Formula	Space group	Case	Theory	Remark	Total-energy difference E − E_R3̄m [meV per atom]
tetragonal Mg₃O₄Zn	P4/mmm, no. 123	-	PET-OMat-S+D3(BJ) (machine-learned potential)	-	-0.56
orthorhombic O₄TiZr	Cmmm, no. 65	-	PW91	-	-103.1
tetragonal CdCl₂	P4̄m2, no. 115	-	LDA	doubtful: it includes the strain energy of another functional's geometry	107.0
HfZrSe4	Cmmm	-	LDA	doubtful: it includes the strain energy of another functional's geometry	-105.1
cubic Cl₂Cu	Fm3̄m, no. 225	-	LDA	doubtful: it includes the strain energy of another functional's geometry	371.8
tetragonal AlN₂Sc	I4₁/amd, no. 141	-	GGA-PBE	-	40.34
AgBiS2	R-3m	started as P-3m1	PET-OMat-S (machine-learned potential)	-	0.00
C₂Ca-III	C2/m, no. 12	-	LDA	doubtful: it includes the strain energy of another functional's geometry	-52.83
hexagonal HO₂Sc	P6₃/mmc, no. 194	-	MACE-MPA-0+D3(BJ) (machine-learned potential)	-	-0.55
tetragonal HfO₄Zr	I4₁/a, no. 88	-	vdW-DF-cx	doubtful: it includes the strain energy of another functional's geometry	-20.98
CsCl-type CoFe	-	-	EAM (force field)	-	-37.67
tetragonal BiNaS₂	I4₁/amd, no. 141	-	GGA-PBE	-	25.01